Calculated properties

crystal, symmetry, system, functional, remark, min. Pt-Al distance at max. stress (neighbors defined at zero strain) [angstrom], largest separation of initially neighbouring platinum and aluminum atoms at the highest stress reached [angstrom], shortest interatomic distance d(Al–Al) at the highest stress for pairs that were neighbours before straining [angstrom], largest separation of initially neighboring aluminum atoms at the highest stress reached [angstrom]
PtAl2, Fm-3m, "fluorite-type structure, under a constant hydrostatic tension of 2 GPa, in tension along [111], other stresses relaxed, stress and strain counted from the hydrostatic state", DFT (r2SCAN), past the first instability in r2SCAN, 2.55, 3.13, 2.92, 3.32